Calculated properties

Formula & Space group & Case & Functional & Theoretical E$_g$ [eV] \\
\hline
InScB$_2$O$_6$ & R$\bar{3}$ & under uniaxial strain of +1.2% in the [1$\bar{1}$00] direction & PBE & 4.10 \\